Simulation summary

r2SCAN gives MnGa$_{2}$SeS$_{3}$ (space group P1, triclinic) a vibrational Helmholtz free energy at 298 K of -9 meV/atom.
r2SCAN+rVV10 and r2SCAN predicts that ScPSe3S (space group P-1) has an electron polaron mass of 1.2 m0.
r2SCAN predicts that the 197Au Mössbauer spectrum of Co4AuAl5 (space group P4/mmm) has a quadrupole splitting ΔE$_{Q}$ of Au of 0.57 mm/s, a V$_{zz}$ at the Au nucleus of 5.00 ×10²¹ V/m² and a quadrupole asymmetry parameter for gold of 0.65.
r2SCAN gives the Mössbauer hyperfine parameters of 197Au in La$_{2}$NiAu (space group P2$_{1}$/m, monoclinic) a quadrupole splitting ΔE$_{Q}$ of Au of 2.67 mm/s, a V$_{zz}$ at the Au nucleus of 24.4 ×10²¹ V/m² and a quadrupole asymmetry parameter for gold of 0.46.
r2SCAN+rVV10 predicts that C4H4Li2O6 (space group C2221) (at 300 K) has a κ$_{L}$ of 3.5 W/(m K), a κ$_{lat}$ without phonon-isotope scattering of 3.5 W/(m K), a κ$_{lat}$ (grain size 100 nm) of 2.8 W/(m K), a thermal diffusivity α (lattice only) of 1.7 mm²/s and a C$_{v}$-weighted anharmonic phonon linewidth as % of frequency of 2.1.
r2SCAN+SOC predicts that Rb$_{2}$Au$_{3}$Tl (space group Pmma, orthorhombic) (remark: The undoped crystal's own electrons and holes change the coefficient by 10 μV/K or more up to 10²⁰ per cm³ at 300 K, up to 10²⁰ at 600 K and up to 10²¹ at 900 K, and the second set's often at heavier doping and lower temperature too. Those values, of which some even have their sign reversed, hang on the overlap, and on giving electrons and holes the same relaxation time. r2SCAN can close a real gap. HSE06 gives these bands no gap) has an undoped Seebeck coefficient at room temperature in the density-of-states scattering model of 0 μV/K and an undoped Seebeck coefficient at 600 K in the density-of-states scattering model of -8 μV/K.
r2SCAN+U gives FePO$_{4}$·H$_{2}$O (space group C2/c, monoclinic) a P a-axis RMS displacement at 298 K of 0.063 Å, an rms displacement of P along the b axis at 298 K of 0.067 Å, a √⟨u_c²⟩ of P at 298 K of 0.070 Å, an O a-axis RMS displacement at 298 K of 0.083 Å, an rms displacement of O along the b axis at 298 K of 0.093 Å and a √⟨u_c²⟩ of O at 298 K of 0.094 Å.
r2SCAN+rVV10 with HSE06 band edges predicts that tetragonal Pb$_{2}$ZrTiO$_{6}$(110) [perovskite (100)] with a cubic YZn(100) overlayer (remark: this method failed a lab check: a barrier's change between two metals on one substrate) has an electron Schottky barrier of 0.00 eV and a hole Schottky barrier of 3.11 eV.
HSE06 predicts that Nb on Sn's site in ZnSnSb2 (space group I-42d) has a (0/-1) acceptor level above the valence band of 0.21 eV and a (0/-1) acceptor level below the conduction band of 0.36 eV.
r2SCAN+SOC gives Cu$_{2}$GaAlO$_{4}$ (space group P$\bar{3}$m1, trigonal) an undoped Seebeck coefficient at 900 K in the density-of-states scattering model of -897 μV/K.
r2SCAN gives MgPdPt$_{2}$B (space group P4/mmm, tetragonal) a size of the Pd NMR quadrupolar coupling C$_{Q}$ of 38.4 MHz, a highest ν$_{NQR}$(Pd) of 11.5 MHz, a V$_{zz}$ at the Pt nucleus of -13.3 ×10²¹ V/m² and a quadrupole asymmetry parameter for platinum of 0.10.
r2SCAN+rVV10 gives Cs3RbAu6S5 (space group P31m) a V$_{zz}$ at the Au nucleus of -54.8 ×10²¹ V/m², a quadrupole asymmetry parameter for gold of 0.10, a size of the Au NMR quadrupolar coupling C$_{Q}$ of 724 MHz and a highest ν$_{NQR}$(Au) of 363 MHz.
r2SCAN predicts that CsHgZnF6 (space group Imma) has a size of the Hg NMR quadrupolar coupling C$_{Q}$ of 59.3 MHz and a highest ν$_{NQR}$(Hg) of 33.4 MHz.
r2SCAN+SOC predicts that Fe$_{4}$NiPd$_{2}$Pt$_{2}$ (space group C2/m, monoclinic) has a m$_{orb}$(Ni) for M ∥ [203] of 0.053 Bohr magnetons, a m$_{orb}$(Pd) for M ∥ [203] of 0.029 Bohr magnetons, a m$_{orb}$(Ni) for M ∥ b of 0.048 Bohr magnetons, a m$_{orb}$(Pd) for M ∥ b of 0.023 Bohr magnetons and a m$_{orb}$(Pt) for M ∥ b of 0.111 Bohr magnetons.
r2SCAN+SOC predicts that Li$_{4}$FeGeO$_{6}$ (space group C2, monoclinic) has a magnetocrystalline anisotropy coefficient of 0.048 MJ/m³ and a magnetic anisotropy energy (MAE) of 0.030 meV per magnetic atom.
r2SCAN+SOC predicts that La2CoAgC (space group P4/mmm) has a magnetocrystalline anisotropy coefficient of 0.065 MJ/m³ and a magnetic anisotropy energy (MAE) of 0.043 meV per magnetic atom.